First-principles data

With r2SCAN, we obtain for Ni2AlSi3 (P-4m2) a mass per unit volume of 4.78 g/cm³, a ΔE vs. competing phases of -20 meV atom⁻¹, a cohesive energy of 4.96 eV/atom and a N(EF) of 0.17 per eV per atom.